Calculated properties

When C9H6Br3F6N3O4S2 (P-1, No. 2) is calculated with r2SCAN+rVV10, the mean Bader basin volume (C) is 8.6 Å³, the mean Bader basin volume (H) is 5.8 Å³, the mean Bader basin volume (O) is 17.6 Å³, the mean Bader basin volume (N) is 12.3 Å³, the mean Bader basin volume (S) is 5.3 Å³ and the mean Bader basin volume (Br) is 34.8 Å³.

We ran r²SCAN on La2RuCu3Ge4 (P-4m2, No. 115) and found that its mean Bader basin volume (La) is 21.3 Å³, its mean Bader basin volume (Ru) is 19.8 Å³, its mean Bader basin volume (Cu) is 14.7 Å³ and its mean Bader basin volume (Ge) is 18.9 Å³.

When RbCuHg2I6 (P1, No. 1) is calculated with r2SCAN+rVV10, the mean Bader basin volume (Rb) is 30.9 Å³, the mean Bader basin volume (Cu) is 16.6 Å³, the mean Bader basin volume (Hg) is 28.8 Å³ and the mean Bader basin volume (I) is 50.3 Å³.

We ran r2SCAN+rVV10 on La2NiBi (Pnma, No. 62) and found that its mean Bader basin volume (La) is 26.6 Å³, its mean Bader basin volume (Ni) is 19.1 Å³ and its mean Bader basin volume (Bi) is 42.5 Å³.

When MgIrSb (Pnma, No. 62) is calculated with r²SCAN, the mean Bader basin volume (Mg) is 6.3 Å³, the mean Bader basin volume (Ir) is 28.7 Å³ and the mean Bader basin volume (Sb) is 22.4 Å³.

We ran r²SCAN on SrIrPd2Ga4 (R-3m, No. 166) and found that its mean Bader basin volume (Sr) is 20.6 Å³, its mean Bader basin volume (Ir) is 19.1 Å³, its mean Bader basin volume (Pd) is 20.6 Å³ and its mean Bader basin volume (Ga) is 16.7 Å³.

We ran r2SCAN+rVV10 on InI2 (Pnna, No. 52) and found that its mean Bader basin volume (In) is 26.4 Å³ and its mean Bader basin volume (I) is 49.8 Å³.

We ran r²SCAN on Cd6PdO8 (Fm-3m, No. 225) and found that its mean Bader basin volume (Cd) is 14.5 Å³, its mean Bader basin volume (Pd) is 10.7 Å³ and its mean Bader basin volume (O) is 12.8 Å³.

When Ba2PdCu (R3m) is calculated with r2SCAN+rVV10, the mean Bader basin volume (Ba) is 46.7 Å³, the mean Bader basin volume (Pd) is 29.3 Å³ and the mean Bader basin volume (Cu) is 21.9 Å³.

When Rb2TlPaF8 (I-4m2, No. 119) is calculated with r²SCAN, the mean Bader basin volume (Rb) is 25.4 Å³, the mean Bader basin volume (Tl) is 29.6 Å³, the mean Bader basin volume (Pa) is 14.9 Å³ and the mean Bader basin volume (F) is 15.6 Å³.

When La3Mg2Al (P-3m1, No. 164) is calculated with r²SCAN, the mean Bader basin volume (La) is 29.9 Å³, the mean Bader basin volume (Mg) is 26.0 Å³ and the mean Bader basin volume (Al) is 38.0 Å³.

When SrCu3S3 (P63/m, No. 176) is calculated with r²SCAN, the mean Bader basin volume (Sr) is 18.3 Å³, the mean Bader basin volume (Cu) is 16.1 Å³ and the mean Bader basin volume (S) is 25.5 Å³.

When Sr3Y2UP6 (C2/m, No. 12) is calculated with r2SCAN+rVV10, the mean Bader basin volume (Sr) is 19.1 Å³, the mean Bader basin volume (Y) is 15.4 Å³, the mean Bader basin volume (U) is 19.3 Å³ and the mean Bader basin volume (P) is 32.6 Å³.

We ran r²SCAN on CuAu6Ga2 (C2/m, No. 12) and found that its mean Bader basin volume (Cu) is 11.3 Å³, its mean Bader basin volume (Au) is 19.1 Å³ and its mean Bader basin volume (Ga) is 11.9 Å³.

We ran r²SCAN on CrAl3 (C2/m, No. 12) and found that its mean Bader basin volume (Cr) is 15.7 Å³ and its mean Bader basin volume (Al) is 14.5 Å³.

We ran r²SCAN on ScTiAl4 (F-43m, No. 216) and found that its mean Bader basin volume (Sc) is 12.2 Å³, its mean Bader basin volume (Ti) is 14.8 Å³ and its mean Bader basin volume (Al) is 18.7 Å³.